First-principles data

- FeVOF6 (Ima2): a test of r2SCAN+U's magnetic order (no splitting calculated) HSE06 mean altermagnetic band splitting 0.000 eV